r2SCAN+rVV10 gives the clean Mo(211) surface after uptake of 6.2 S atoms/nm² (in-plane supercell area: 0.97 nm2) (remark: from a provisional projection; r2SCAN+rVV10's magnetism here may be an artefact) an average ICOHP of the S-Mo bonds for added S coordinated to 4 Mo of -2.66 eV and a mean S-Mo bond order (ICOBI) for added S bonded to 4 Mo of 0.42.